DFT results

LiAsTeO6 (P42nm)
functional: r2SCAN+rVV10
bulk modulus B0: 177 GPa

Zr₄GaP₂Te₄ (Pmma)
functional: r²SCAN
bulk modulus B0: 45 GPa